First-principles data

| formula | symmetry | case | theory | result |
|---|---|---|---|---|
| tetragonal ordered KMg₀.₅Cd₀.₅As | P4̄m2 | - | PBEsol+D3(BJ) | volume per atom 25 A^3/atom |
| tetragonal Al₂BAs₃ | I4̄m2 | at a pressure of 2 GPa | HSE | computed band-gap energy 1.5 eV |
| monoclinic ordered AgIn₀.₅Ga₀.₅F₃ | C2/m | - | MGGAC | directional harmonic mean hole mass ⟨1/m_h*⟩⁻¹ 1.074 mₑ |
| trigonal GaB₂NAs₂ | P3m1 | at a pressure of 6 GPa | GGA-PBEsol | volume per atom 13 A^3/atom |